First-principles data

When beta-zirconium(IV) molybdate (+2% uniaxial deformation along [100], cell otherwise fixed) is calculated with r²SCAN, the minimum optical phonon frequency ω_min at the Γ point (imaginary modes negative) is 64.74 cm-1, the relative permittivity εr (electronic contribution, averaged over directions) is 4.537 and the zero-frequency electronic refractive index (directional average) is 2.130.

We ran PET-OMAD-S (machine-learned potential) on monoclinic MgMoS4 in P2/c, no. 13 and found that its minimum optical phonon frequency ω_min at the Γ point (imaginary modes negative) is 42.17 cm-1.

We ran Stillinger-Weber (force field) on tetragonal Cd5STe4 in I-4, no. 82 and found that its minimum optical phonon frequency ω_min at the Γ point (imaginary modes negative) is 73.66 cm-1.

We ran PET-OMAD-S (machine-learned potential) on trigonal CMo2 in P-3m1, no. 164 (under biaxial strain of +1.5% in the (10-10) plane, other dimensions fixed) and found that its minimum optical phonon frequency ω_min at the Γ point (imaginary modes negative) is 159.2 cm-1.